Simulation summary

compound; space group; method; remark; formation energy [eV atom⁻¹]
AgRu7; Fm-3m; PBEsol; -; 0.4
Y3O4Br; P4/mmm; HSE06; -; -3.4
LaPd4Ga; Cmmm; PBEsol; -; -0.8
C3H7NO2Te; P2_12_12_1; LDA; doubtful: it includes the strain energy of another functional's geometry; -0.5
Ca2ScBiO6; Fm-3m; LDA; -; -2.6
C2H12B2N2; P2_1/c; rVV10; -; -0.3
InAlPSb; P3m1; PBEsol+D3(BJ); -; -0.1
SnMoS4; P2/m; optB88-vdW; -; -0.7
AlNb2Mo; Immm; HSE06; doubtful: it includes the strain energy of another functional's geometry; -0.2
Fe3CoPt2; C2/m; r²SCAN; -; -0.2
RuZrNbN2; R3m; revTPSS; doubtful: it includes the strain energy of another functional's geometry; -0.8
FeV2S4; C2/m; RPA@PBEsol; doubtful: it includes the strain energy of another functional's geometry; -1.0
Sr2NiSeO6; I4/m; PBEsol; not the ground state; -1.7
BaSrGa4O8; P1; PBEsol; -; -2.3
Au2CdGeS3Se; Cm; PBEsol; -; -0.2
Cu2SiTe4; I-42m; HSE06; doubtful: it includes the strain energy of another functional's geometry; -0.1
ZrRh2Ga; Fm-3m; MACE-MPA-0 (machine-learned potential); -; -0.9
LiTePSe; R3m; LDA; doubtful: it includes the strain energy of another functional's geometry; -0.2
W2Rh4CuNi; P4/nmm; MACE-MPA-0 (machine-learned potential); -; -0.2
Ba2In; P-62m; PET-OMAD-S (machine-learned potential); -; -0.3
Ta3MnFe2; P4/mmm; PET-OMat-S (machine-learned potential); -; -0.2
CrVMoN3; P3m1; PBEsol; doubtful; -0.7
Mg2Cd5Te7; R3m; mBEEF; doubtful: it includes the strain energy of another functional's geometry; -0.7
Ta2Ir3Co3; Pm; MS2; doubtful: it includes the strain energy of another functional's geometry; -0.5
Co3Ni2; R-3m; MACE-MPA-0 (machine-learned potential); -; 0.0
LaGaPBi; C222_1; r2SCAN-L; doubtful: it includes the strain energy of another functional's geometry; -0.7
Ta2Ru3; C2/m; MACE-MPA-0 (machine-learned potential); -; -0.2
V3Si5C8; P3m1; PET-OMat-S (machine-learned potential); -; 0.0
MoRu4Al3; Cmmm; SG4; doubtful: it includes the strain energy of another functional's geometry; -0.5
K2NaYb3S6; C2/m; r²SCAN; doubtful; -1.9
MgCd3Nb4Bi4; Amm2; PBEsol; -; 0.1
BaBi2; Cmcm; r²SCAN; -; -0.8